DFT results

HfSiO4 in Cmmm, at 6 GPa by PW91 → hole mass (harmonic mean over directions) 1.684 m_e
ordered Cd0.25Mg0.25Zn0.5Se in P-42m by DFT (PBEsol) → hole mass (harmonic mean over directions) 0.260 m_e
GaScO3 in R3m by DFT (PBE) → hole mass (harmonic mean over directions) 0.640 m_e
SnCdO2 in P21/m, on the lattice of SnZnO2 by r²SCAN+D3(BJ) (remark: doubtful) → hole mass (harmonic mean over directions) 1.048 m_e
ordered PbHf0.5Zr0.5O3 in P4/mmm by AM05 (remark: doubtful) → hole mass (harmonic mean over directions) 1.610 m_e
HgNBr in P21/c, at 4 GPa by DFT (PBE) → hole mass (harmonic mean over directions) 0.484 m_e
cubic perovskite CsZnF3 by DFT (r2SCAN) (remark: doubtful) → hole mass (harmonic mean over directions) 1.234 m_e
GeWO5 in I4mm by DFT (PBE) (remark: doubtful) → hole mass (harmonic mean over directions) 1.454 m_e
Sr2TiSnO6 in Fm-3m, +3% uniaxial strain along [110] by DFT (PBE) → hole mass (harmonic mean over directions) 1.112 m_e
Zr2HfO6 in P-3m1, at 5 GPa by DFT (PBE) → hole mass (harmonic mean over directions) 0.716 m_e
Ga5AlN6 in R3, +1.6% uniaxial strain along [0001], other dimensions held by DFT (PBE) → hole mass (harmonic mean over directions) 0.458 m_e, energy relative to the unstrained cell 3.179 meV/atom, uniaxial stress, positive in tension 5.624 GPa
monoclinic WO3 in P21/c, +1.6% biaxial strain in the (001) plane by DFT (PBE) → hole mass (harmonic mean over directions) 1.673 m_e